Calculated properties

[HSE06] GeSSe, As replacing Se in a sheet, site fraction 1/12: net spin moment of the cell = 1 μB, largest spin moment on one atom = 0.065 μB
[PBE] Li2VAlO4 in P2/m, Sn substituting for Al, 1 in 4: lattice constant a = 5.191 Å, lattice constant b = 2.899 Å, lattice constant c = 5.186 Å, mean distance from the doped site to its 6 nearest neighbours = 2.091 Å, change in volume per atom = 4.826 %
[r2SCAN] cesium hexachlorostannate in I4/mmm, tetragonal (remark: doubtful): hole mass (harmonic mean over directions) = 2.044 m_e
[vdW-DF2] WMoTe4 in Pmma, sheet, 2 layers: electron affinity = 4.33 eV